Calculated properties

formula, system, method, remark, ΔE_rxn per additional molecule for a coverage change from 2.53 to 3.79 nm⁻² (exothermic if negative) [eV]
bare monoclinic HfO2(001), "ordered monolayer of the carboxylic acid C13H10O2 (R-COOH → RCOO* + H*, R = biphenyl-4-yl, H* on a surface anion)", rev-vdW-DF2, "not checked against measurements; the surface may rebuild to a lower form; a small difference, which magnifies errors; at one density or more, includes a rearrangement of the surface", -2.8